Simulation summary

r2SCAN meta-GGA run on Au2AgIn (space group Pmmn) finished: formation enthalpy = -0.16 eV atom⁻¹